Computed values

Crystal  Space group  System  Theory  Remark  Surface energy per unit area [J/m²]
La6PAs5 (010)  C2/m, No. 12  19.4 Å film  SevenNet-l3i5 (machine-learned potential)  -  1.00
VNiSi  Pnma  (010) surface, 7.0 Å film  BEEF-vdW  doubtful: it includes the strain energy of another functional's geometry  2.65
Ni4Cu3  I4/mmm  (100) surface, 3.7 Å film  r²SCAN  -  2.16
Ti3Ru  Immm  (010) surface, 8.9 Å film  rMS-RPBEl  doubtful: it includes the strain energy of another functional's geometry  2.12
InPd7Ge2 (100)  I4/mmm, No. 139  8.0 Å film  r²SCAN  -  1.34
FrLiMgTe2  I-4m2  (100) surface, 11.5 Å film  GGA-PBEsol  -  0.45
RuOsP4 (110)  P2/m, No. 10  7.5 Å film  SevenNet-0 (machine-learned potential)  -  0.55
Ge2STe (11-20)  R3m, No. 160  4.0 Å film  GGA-PBEsol  -  0.25
Sc4RhAu2Ag  R-3m  (11-20) surface, 11.8 Å film  GGA-PBEsol  -  1.27
CrAu8Ag2  P-1  (001) surface, 7.6 Å film  PET-OMat-S (machine-learned potential)  not the ground state  0.93
FeTiP (10-10)  P-62m, No. 189  20.4 Å film  PET-OMat-S (machine-learned potential)  -  2.34
HgTl2Br4 (001)  C2/m, No. 12  7.4 Å film  HSE06  -  0.03
ZrHf4C2N3 (100)  C2/m, No. 12  14.0 Å film  GGA-PBEsol  -  3.12
Al3AuPt2Zr3 (10-10)  P-62m, No. 189  11.8 Å film  GGA-PBEsol  -  2.14
NiPd3PtFe5 (110)  P4mm, No. 99  7.5 Å film  HSE03  doubtful: it includes the strain energy of another functional's geometry  1.67
V2HfB6 (10-10)  P6/mmm, No. 191  4.6 Å film  r²SCAN  -  3.67
RuSr2H6 (110)  Fm-3m, No. 225  5.3 Å film  r²SCAN  -  0.75
CoCeGe (100)  P4/nmm, No. 129  4.1 Å film  r²SCAN  doubtful: it includes the strain energy of another functional's geometry  1.19
Zn2OS (110)  I-42d, No. 122  3.5 Å film  rMS-RPBEl  doubtful: it includes the strain energy of another functional's geometry  0.26
AlPt5 (10-10)  P-62m, No. 189  16.6 Å film  WC  doubtful: it includes the strain energy of another functional's geometry  2.37
Sc2Cu2Sn  P4/mbm  (101) surface, 7.8 Å film  HSE06  doubtful: it includes the strain energy of another functional's geometry  1.42
SnAuPd4 (100)  C2/m, No. 12  8.4 Å film  GGA-PBEsol  -  1.65
NiAgK2Br6 (10-10)  R-3, No. 148  4.2 Å film  LDA  doubtful: it includes the strain energy of another functional's geometry  0.33
Zr3NbN3  Cmcm  (110) surface, 12.6 Å film  PET-OMat-S (machine-learned potential)  -  2.43
Mo6Nb (10-11)  R-3m, No. 166  7.6 Å film  r²SCAN  -  3.30
GaAg2PdF6 (110)  P-1, No. 2  6.5 Å film  SevenNet-l3i5 (machine-learned potential)  -  0.29
Np2Ni2In  P4/mbm  (100) surface, 7.0 Å film  vdW-DF2  not the ground state; doubtful: it includes the strain energy of another functional's geometry  1.01
Ni4S (001)  P-421c, No. 114  5.0 Å film  r²SCAN  -  1.43
Sn2Pd4La (001)  P42/mnm, No. 136  4.2 Å film  r²SCAN  -  1.12
wurtzite BP (10-10)  -  11.0 Å film  r²SCAN+D4  doubtful: it includes the strain energy of another functional's geometry  1.79
Ga3CuGd (100)  I4mm, No. 107  4.1 Å film  r²SCAN  doubtful: it includes the strain energy of another functional's geometry  1.17
InGaB2As4  P1  (010) surface, 7.4 Å film  SevenNet-0 (machine-learned potential)  -  0.34